First-principles data

4H-SiC in P63mc, hexagonal, Cl-Ti pair (Cl_{C}–Ti_{Si}), 4H polytype, charge 0, spin 1/2, on the quasi-cubic site of C and the quasi-cubic site of Si, about Cs symmetry, nucleus: Si with 3 C at 1.82 to 1.84 Å and 1 Cl at 2.24 Å, 3.84 Å from the atom with the most spin, mean of 2 alike by HSE06 (remark: the ground state is unsure; the isotropic part lacks core polarization) -> smallest-magnitude principal value of the ²⁹Si hyperfine tensor -9.11 MHz, ²⁹Si hyperfine parameter A2 (principal values ordered by magnitude) -9.23 MHz, largest-magnitude principal component of A(²⁹Si) -12.5 MHz